Crystal; Case; Functional; Remark; Thermochemical threshold energy at 0 K [eV]
gas-phase dissociative electron attachment e⁻ + AlMe3(SMe2) → AlMe2(SMe2) + CH3⁻; -; r²SCAN-D4//ωB97X-D3(BJ); not checked against measurements; 3.41
the gas-phase dissociative ionization e⁻ + TiF2 → TiF + F⁺ + 2 e⁻; -; CCSD(T)//ωB97X-D3(BJ); not checked against measurements; 23.91
gas-phase ion-pair formation e⁻ + SiPh(OMe)2 → Si(OMe)2⁺ + Ph⁻ + e⁻; -; ωB97M-V//ωB97X-D3(BJ); not checked against measurements; 9.47
the gas-phase ion-pair formation e⁻ + CH2CN → CN⁻ + CH2⁺ + e⁻; parent molecule: cyanomethyl radical; ωB97M-V//ωB97X-D3(BJ); not checked against measurements; 12.27
gas-phase dissociative electron attachment e⁻ + MoMeF3 → MoMeF2⁻ + F; -; PBE0-D3(BJ)//ωB97X-D3(BJ); not checked against measurements; 3.96
the gas-phase dissociative ionization e⁻ + SbOF → SbO⁺ + F + 2 e⁻; -; B2GP-PLYP-D3(BJ)//ωB97X-D3(BJ); not checked against measurements; 12.58
dissociative electron ionisation of an isolated GaF3(C2H4) molecule into GaF2(C2H4)⁺, atomic fluorine and 2 outgoing electrons; -; ωB97M-V//ωB97X-D3(BJ); not checked against measurements; 12.88
gas-phase dissociative electron attachment e⁻ + MgCl(OEt) → MgCl⁻ + OEt; -; ωB97M-V//ωB97X-D3(BJ); "not checked against measurements; a structure keeps a stray imaginary mode"; 2.39